Calculated properties

We ran DFT-HSE06 on Ba on Hf's site next to Nb on Hf's site in monoclinic HfO2 [P21/c] (charge -2, spin 1/2, about C1 symmetry, nucleus: Hf with 7 O at 2.05 to 2.23 Å, 3.37 Å from the atom with the most spin) and found that its net spin within the atom's Voronoi cell is 0.005 electrons and its d-orbital spin population in the atom's PAW sphere is 0.004 electrons. We ran r²SCAN+rVV10 on polar orthorhombic (Pca21) HfO$_2$ with Sc on 6.25% of the cation sites and V on 6.25% of the cation sites (0 GPa, one Hf$_{28}$Sc$_2$V$_2$O$_{64}$ quasirandom supercell, spatially uniform +P to −P switching, tetragonal pathway) (remark: this method missed its lab check; the tetragonal structure is distorted; real films switch at far lower fields) and found that its forward-switching intrinsic E$_c$, from the steepest gradient of the energy–polarization path is 11.5 MV/cm and its ideal coercive field from the steepest point of the switching energy profile, backward is 11.6 MV/cm. We ran HSE06 on r²SCAN geometries on the recoil ejection of SiBr from the surface of initially bare Si(100), with buckled dimers (p(2×2)), then modified (added Br: 5.1 per nm²) (kick along the outward normal to the group SiBr as a whole, which has 3 Si-Si bonds to the surface and whose Si lies 2.10 Å below the highest atom, 1.18 nm² cell at 0 K) (remark: the same calculation in r2SCAN missed its lab check on differences between elements' cohesive energies) and found that its single-point removal energy of neutral SiBr with no geometry optimization is 6.16 eV. When an O atom (of a hydroxyl; neighbours Zn at 2.01 Å (which has 4 O), Zn at 2.02 Å (4 O), Zn at 2.04 Å (4 O); H at 0.979 Å; 0.98 Å from the defect) at interstitial H (charge +1; as a hydroxyl; nearest metals Zn at 2.5 Å, Zn at 2.5 Å, In at 2.7 Å, Zn at 2.7 Å and In at 3.0 Å) in amorphous In-Ga-Zn-O (In:Ga:Zn = 2:1:3) (1 eV broadening applied, energy calibrant: measured ZnO peak) is calculated with r²SCAN with a full core hole (remark: not checked against measurements; a learned potential made the glass), the O K-edge absorption cross section at the 1st of 2 peaks is 1.51 Mb and the O K-edge XAS peak cross-section (peak 2 of 2) is 1.55 Mb. When one Ar atom in non-crystalline Zr$_2$Al$_2$O$_7$ (site of lowest insertion energy in one supercell, nearest atom of the unperturbed glass 2.5 Å from its center, tightest contact Ar–O 2.64 Å) is calculated with r²SCAN+rVV10 (remark: not checked against measurements; a learned potential made the glass), the binding energy of the dissolved species in the host (free gas as zero, negative if bound) is 1.08 eV and the zero-point energy correction to the solution energy is 0.04 eV. We ran DFT-HSE06 on Ga on As's site next to N on As's site in zinc-blende GaAs [F-43m] (charge 0, spin 1, about Cs symmetry, nucleus: As with 4 Ga at 2.45 to 2.47 Å, 4.02 Å from the atom with the most spin, mean of 2 alike, the lower in isotropic coupling's size of 2 such) (remark: the ground state is unsure; the isotropic part lacks core polarization; in a test radical the isotropic part was over 25% off the all-electron value) and found that its ⁷⁵As hyperfine principal component A$_1$ (ordered by increasing magnitude) is 13.9 MHz, its ⁷⁵As principal hyperfine coupling constant of intermediate magnitude is 14.5 MHz and its ⁷⁵As hyperfine principal component A$_{zz}$ (largest in magnitude) is 36.7 MHz. We ran CCSD(T)//ωB97X-D3(BJ) on the gas-phase ligand-exchange reaction CoCl$_2$ + AlI$_3$ → CoClI + AlClI$_2$ (remark: not checked against measurements) and found that its 298 K reaction enthalpy is -24.0 kJ/mol. When an ordered monolayer of the phosphonic acid C12H24F3O3P (R-PO(OH)2 → RPO3H* + ½ H2, R = 12,12,12-trifluorododecyl) on adsorbate-free Cu(100) surface (coverage 4.51 molecules nm⁻², 2 per surface cell) is calculated with rev-vdW-DF2, the N$_{gauche}$ in the tails is 0 per cell, the average number of bonds anchoring the adsorbate to the surface is 3.5 per molecule and the average O(molecule)–Cu(surface) bond distance is 2.17 Å. When the reaction Cu(P(CH3)3)(acac)* + H* → Cu(P(CH3)3)* + Hacac* on Al/Cu-terminated η2-CuAl(001) (axes b < c < a) (Hacac: acetylacetone (enol), acac: acetylacetonate) is calculated with r²SCAN+rVV10//rev-vdW-DF2 (remark: the same calculation in rev-vdW-DF2 missed its lab check; the path's real top is probably higher; only an estimate, as no saddle converged), the activation energy E$_a$ (reference: reactants adsorbed separately) is 1.59 eV. When the reaction SiH2Cl2* → SiHCl2* + H* on Si-terminated Mo3Si(110) precovered with 8.9 Si per nm² (1.35 nm² cell) is calculated with optB88-vdW//rev-vdW-DF2 (remark: the same calculation in rev-vdW-DF2 missed its lab check on clean surfaces' barriers), the transition-state energy relative to the adsorbed reactant is 0.38 eV, the reverse activation barrier from the separately adsorbed products is 1.16 eV and the transition-state energy referenced to the vapour-phase reactant is -0.17 eV. We ran PBEsol on r²SCAN geometries on Zn at an Zr site in a-Ni$_{50}$Zr$_{50}$ (site average) (remark: the same calculation in r2SCAN missed its lab check; a learned potential made the glass; only 1 site gave a value; sites were chosen for an easy hop of the host's atom) and found that its vacancy-hop activation energy relative to Zr self-diffusion (migration barrier difference minus binding energy) is 0.24 eV. We ran rev-vdW-DF2//r²SCAN+rVV10 on the reaction Ga(CH3)3(g) + H* → Ga(CH3)2* + CH4(g) (exchange with a surface group; the two bonds swap partners) at a surface Ge atom next to Ge on H-saturated Si(001)-(2×1) surface (simulation cell of area 2.36 nm²) (remark: not checked against measurements) and found that its E$_{ads}$ before reaction (negative = bound) is -0.43 eV, its energy of reaction ΔE$_r$ (reactants and products both separated) is -1.15 eV, its reaction energy ΔE from non-interacting reactants to adsorbed products, desorption not included is -1.31 eV and its E$_{des}$ of the gas-phase product is 0.16 eV.